{"compound": "Al7Co", "space_group": "P2/m", "system": "point defect Ge_Al (site 2 of 5), 7.14% Ge-doped", "method": "DFT (LDA)", "N(E) within ~0.4 eV of E_F [states/eV per atom]": 0.444}
{"compound": "In3Sn", "space_group": "I4/mmm", "method": "DFT (LDA)", "remark": "doubtful", "N(E) within ~0.4 eV of E_F [states/eV per atom]": 0.401}
{"compound": "MnAl12", "space_group": "Im-3", "method": "WC", "N(E) within ~0.4 eV of E_F [states/eV per atom]": 0.302}
{"compound": "AlC2Hf3 MAX phase", "space_group": "P63/mmc", "system": "point defect v_C^{×}, 36-atom host supercell", "method": "TASK", "N(E) within ~0.4 eV of E_F [states/eV per atom]": 0.270}
{"compound": "AuLaPd2", "space_group": "Pmma", "system": "point defect Sr_La, 1-in-8 replacement", "method": "DFT-PBEsol", "N(E) within ~0.4 eV of E_F [states/eV per atom]": 0.391}
{"compound": "Ni3RuV4Zr4", "space_group": "Amm2", "system": "point defect H_i^{×}, 36-atom host supercell", "method": "DFT (r2SCAN)", "N(E) within ~0.4 eV of E_F [states/eV per atom]": 0.992}
{"compound": "Bi2Ni3Se2", "space_group": "I213", "method": "HSEsol", "N(E) within ~0.4 eV of E_F [states/eV per atom]": 0.228}
{"compound": "GeOSc", "space_group": "P4/nmm", "method": "AM05", "N(E) within ~0.4 eV of E_F [states/eV per atom]": 0.196}